Calculated properties

- Be2Zn2STe3 [R3m, No. 160], +2.25% shear, axes [11-20] and [0001]: HSE06 calculated band gap 1.7 eV
- chalcopyrite CuTlTe2, +3.38% shear, axes [100] and [001]: r2SCAN density of states within about 0.2 eV of the Fermi level 0.090 states/eV per atom, energy relative to the unstrained cell 2.798 meV/atom, shear stress 0.841 GPa
- BaCaSbBr [R-3m, No. 166]: PBEsol (remark: without LO-TO splitting) highest zone-center phonon 179 cm⁻¹
- WCl3Br [C2/m, No. 12], pressurized to 1.5 GPa: HSE06+D3 calculated band gap 1.1 eV
- Fe6NiGe [P4/mmm, No. 123]: PET-OMat-S (machine-learned potential) (remark: doubtful: it relaxed to a cell whose proportions differ from the given one's by over 8%) volume 12 Å³ per atom
- TcPdO4 [P2_1/c, No. 14]: MACE-MPA-0 (machine-learned potential) volume 11 Å³ per atom
- γ′-TiCo3: PBEsol+SOC density of states within about 0.2 eV of the Fermi level 1.344 states/eV per atom, largest spin moment on one atom 0.958 μB, largest orbital moment on one atom, in size 0.050 μB
- CrPt4 [I4/m, No. 87]: r2SCAN (remark: not the ground state) density of states within about 0.2 eV of the Fermi level 1.270 states/eV per atom, spin polarisation near the Fermi level 37.38 %, largest spin moment on one atom 3.074 μB
- In3PAs2 [Pm, No. 6], 50% unlike-species pairs, Pm ordering: HSE06 volume 28 Å³ per atom
- SnO2 [I4/m, No. 87]: PBEsol calculated band gap 1.9 eV; vs measured: SnO2 (tetragonal): band gap 3.6 eV (bulk value)
- Na2CrO4 [R-3, No. 148], -0.5% biaxial strain parallel to (0001): LDA energy relative to the unstrained cell 0.204 meV/atom, mean in-plane stress, positive in tension -0.453 GPa
- Na2BaBe2F8 [R-3m, No. 166]: HSE06 volume 13 Å³ per atom
- C26H10F2N4S2 [P-1, No. 2], pressurized to 3 GPa: r²SCAN+D3(BJ) (remark: doubtful: the cell isn't fully relaxed) calculated band gap 0.5 eV
- MnFe2MgN [P4/mmm, No. 123], +2% biaxial strain parallel to (001): PBEsol volume 11 Å³ per atom
- Fe3NiN4 [P-43m, No. 215]: rSCAN density of states within about 0.2 eV of the Fermi level 0.590 states/eV per atom
- Ta2SiSeTe [P3m1, No. 156], under uniaxial strain of -2% in the [1-100] direction: OFR2 calculated band gap 0.0 eV